When trigonal HfTaSnC (P-3m1, no. 164) is calculated with r2SCAN, the 5d-projected electron count per Hf site in the occupied bands is 3.0, the Hf 5d-band center vs. EF (occupied states) is -3.36 eV, the 5d-projected electron count per Ta site in the occupied bands is 4.0, the Ta 5d-band center vs. EF (occupied states) is -3.50 eV, the 5s-projected electron count per Sn site in the occupied bands is 1.4 and the Sn 5s-band center vs. EF (occupied states) is -8.10 eV. We ran r2SCAN on tetragonal Ba₂AlO₃F (P4/nmm, no. 129) and found that its 5p-projected electron count per Ba site in the occupied bands is 5.8, its occupied Ba 5p band centre relative to the VBM is -11.08 eV, its 3p-projected electron count per Al site in the occupied bands is 0.7, its occupied Al 3p band centre relative to the VBM is -3.83 eV, its 2p-projected electron count per O site in the occupied bands is 5.3 and its occupied O 2p band centre relative to the VBM is -2.12 eV. When tetragonal MoCr₅Ge₂ (P-4m2, no. 115) is calculated with r2SCAN, the 4p-projected electron count per Ge site in the occupied bands is 3.0 and the Ge 4p-band center vs. EF (occupied states) is -4.48 eV. We ran r2SCAN+rVV10 on monoclinic As₂TeSe₆ (C2/m, no. 12) and found that its 4s-projected electron count per As site in the occupied bands is 1.8, its As 4s-band center vs. EF (occupied states) is -10.62 eV, its 4p-projected electron count per As site in the occupied bands is 2.8, its 5s-projected electron count per Te site in the occupied bands is 1.9, its Te 5s-band center vs. EF (occupied states) is -11.88 eV and its 5p-projected electron count per Te site in the occupied bands is 3.2. When rhombohedral Ba₃Pb(BO₃)₃ (R-3, no. 148) is calculated with r2SCAN, the 5p-projected electron count per Ba site in the occupied bands is 5.9, the occupied Ba 5p band centre relative to the VBM is -10.87 eV, the 6s-projected electron count per Pb site in the occupied bands is 1.4, the occupied Pb 6s band centre relative to the VBM is -6.21 eV, the 6p-projected electron count per Pb site in the occupied bands is 0.9 and the occupied Pb 6p band centre relative to the VBM is -4.18 eV. We ran r2SCAN+rVV10 on Li2HgGa2Br6 (P-1) and found that its 5d-projected electron count per Hg site in the occupied bands is 10, its occupied Hg 5d band centre relative to the VBM is -4.44 eV, its 4s-projected electron count per Ga site in the occupied bands is 1.1, its occupied Ga 4s band centre relative to the VBM is -6.50 eV, its 4p-projected electron count per Ga site in the occupied bands is 1.6 and its 4p-projected electron count per Br site in the occupied bands is 5.4. When orthorhombic Zr₃Ni₃Zn (Cmcm, no. 63) is calculated with r2SCAN, the 4d-projected electron count per Zr site in the occupied bands is 3.2, the Zr 4d-band center vs. EF (occupied states) is -2.16 eV, the 3d-projected electron count per Ni site in the occupied bands is 8.8, the Ni 3d-band center vs. EF (occupied states) is -2.44 eV, the 3d-projected electron count per Zn site in the occupied bands is 9.9 and the Zn 3d-band center vs. EF (occupied states) is -7.41 eV. When monoclinic Ca₄InGe₄ (C2/c, no. 15) is calculated with r2SCAN, the 5s-projected electron count per In site in the occupied bands is 1.3, the In 5s-band center vs. EF (occupied states) is -5.36 eV, the 5p-projected electron count per In site in the occupied bands is 2.4, the In 5p-band center vs. EF (occupied states) is -2.88 eV, the 4s-projected electron count per Ge site in the occupied bands is 1.5 and the Ge 4s-band center vs. EF (occupied states) is -8.28 eV. We ran r2SCAN on hexagonal HoPdTl (P-62m, no. 189) and found that its 6p-projected electron count per Tl site in the occupied bands is 2.2 and its Tl 6p-band center vs. EF (occupied states) is -2.33 eV. When rhombohedral LaHfPd₂ (R-3m, no. 166) is calculated with r2SCAN, the 4d-projected electron count per Pd site in the occupied bands is 9.2 and the Pd 4d-band center vs. EF (occupied states) is -3.62 eV. We ran r2SCAN on Na3Nd(BO3)2 (P21/c) and found that its 5d-projected electron count per Nd site in the occupied bands is 1.2, its occupied Nd 5d band centre relative to the VBM is -2.77 eV, its 2p-projected electron count per B site in the occupied bands is 1.1, its occupied B 2p band centre relative to the VBM is -3.92 eV, its 2p-projected electron count per O site in the occupied bands is 5.0 and its occupied O 2p band centre relative to the VBM is -2.23 eV. When YHf2Ni9 (R-3m) is calculated with r2SCAN, the 4d-projected electron count per Y site in the occupied bands is 2.3, the Y 4d-band center vs. EF (occupied states) is -2.75 eV, the 5d-projected electron count per Hf site in the occupied bands is 3.1, the Hf 5d-band center vs. EF (occupied states) is -2.91 eV, the 3d-projected electron count per Ni site in the occupied bands is 8.8 and the Ni 3d-band center vs. EF (occupied states) is -2.05 eV. When monoclinic CuCrV₄O₁₂ (C2, no. 5) is calculated with r2SCAN+U, the 2p-projected electron count per O site in the occupied bands is 4.8 and the occupied O 2p band centre relative to the VBM is -4.71 eV. When cubic WTeO₆ (Fm-3m, no. 225) is calculated with r2SCAN, the 5d-projected electron count per W site in the occupied bands is 3.1, the occupied W 5d band centre relative to the VBM is -4.87 eV, the 5s-projected electron count per Te site in the occupied bands is 0.5, the occupied Te 5s band centre relative to the VBM is -10.60 eV, the 5p-projected electron count per Te site in the occupied bands is 1.1 and the occupied Te 5p band centre relative to the VBM is -6.61 eV. When AgGa8Al6 (P-3) is calculated with r2SCAN, the 3p-projected electron count per Al site in the occupied bands is 1.9 and the Al 3p-band center vs. EF (occupied states) is -4.31 eV. We ran r2SCAN+rVV10 on monoclinic (H₃O)CF₃SO₃ (P2₁/c, no. 14) and found that its 2p-projected electron count per C site in the occupied bands is 1.6, its occupied C 2p band centre relative to the VBM is -7.64 eV, its 1s-projected electron count per H site in the occupied bands is 0.4, its occupied H 1s band centre relative to the VBM is -7.97 eV, its 3p-projected electron count per S site in the occupied bands is 1.7 and its occupied S 3p band centre relative to the VBM is -6.28 eV.